Computed values

Q: What does DFT (r2SCAN) give for ScCrVSe4 (space group Cm)?
A: The cell volume per atom is 21 Å³ per atom.

Task: estimate the hybrid DFT (HSE06) result for SrLaAlO4 (LSAO) (space group P212121).
Answer: calculated minimum direct band gap 5.92 eV, calculated E_g^SOC 5.92 eV, D_calc 5.26 g/cm³ and E_compound − E_competing phases 25 meV atom⁻¹
When SrLaAlO4 (tetragonal, I4/mmm) is measured, the density is 5.93 g/cm³.

Task: estimate the DFT (r2SCAN) result for LaAuTl2 (space group I4/mmm).
Answer: r2SCAN superconducting gap anisotropy on the Fermi surface 28 %, coherence length ξ of the defect-free superconductor calculated with the r2SCAN functional 194 nm, clean-limit London penetration depth (r2SCAN) 63 nm, r2SCAN-calculated λ × mean-squared phonon energy 39 meV² and logarithmic average phonon frequency ω_log in r2SCAN 5.2 meV

Task: estimate the DFT (r2SCAN) result for Sc3Hf2Sb3 (space group P63/mcm).
Answer: bulk modulus B_0 96 GPa

Task: estimate the DFT (r2SCAN) result for Nb2Pd8Pt (space group C2/m).
Answer: formation enthalpy -0.4 eV per atom

Q: What does r2SCAN+rVV10 give for KNbCl6 (potassium hexachloroniobate(V)) (space group C2/c)?
A: The bulk modulus B_0 is 17 GPa.

Task: estimate the r2SCAN+rVV10 result for a Cu2CdSnTe4(112) slab (space group I-42m) (remark: may be polar).
Answer: surface formation energy 0.5 J/m^2

Q: What does hybrid DFT (HSE06) give for Ba7ZrN6 (space group Pbcn)?
A: The calculated electronic band gap is 2.1 eV.

Q: What does DFT-PBEsol give for In3SnO6 (space group R-3)?
A: The resistivity of a square wire of width 8 nm at 300 K is 54.6 μΩ cm.

Q: What does hybrid DFT (HSE06) give for Cu2CdSnTe3Se (space group Cm)?
A: The calculated minimum direct band gap is 0.65 eV.

Task: estimate the DFT (r2SCAN) result for a MnFe4(102) slab (space group Fmmm).
Answer: surface formation energy 2.2 J/m^2

Task: estimate the DFT (r2SCAN) result for the (001) surface of Ca7SnN6 (space group Ibam) (remark: may be polar).
Answer: surface formation energy 1.4 J/m^2

Task: estimate the DFT (r2SCAN) result for LaPt4In (space group F-43m).
Answer: cell volume per atom 19 Å³ per atom

Task: estimate the r2SCAN, for the best-conducting or the mean polarisation result for ThRhSn (space group P-62m) (wavelength: 633, thickness: 10) (remark: above a zero of ε1 at 0.49 eV that is too damped to count).
Answer: lowest plasmon energy ħω_p (highest-conductivity or averaged polarization) 14.40 eV

Q: What does DFT (r2SCAN) give for Zr5AlPb3 (space group P63/mcm)?
A: The cell volume per atom is 22 Å³ per atom.

Task: estimate the DFT (r2SCAN) result for CuTaO3 (space group C2/m).
Answer: formation enthalpy -2.3 eV per atom